Within SevenNet-l3i5 (machine-learned potential), the (100) surface of Ca2ZnN2 [I4/mmm] (7.1 Å film) is found to have a surface energy of 0.9 J m-2.